Simulation summary

Crystal	Symmetry	Method	Magnetic moment [Bohr magnetons per atom]
K3V3O8	P-3m1	r2SCAN+rVV10	0.00